DFT results

formula; system; method; remark; C_Q(⁶⁷Zn) [MHz]; EFG tensor asymmetry
low-density non-crystalline InGaZnO4 (mass density 5.53 g/cm³); Zn atom (bonded to 4 O at 1.94 to 1.99 Å), pristine, quenched model 8; r²SCAN; "such values missed their lab check; a learned potential made the glass"; 10.7; 0.53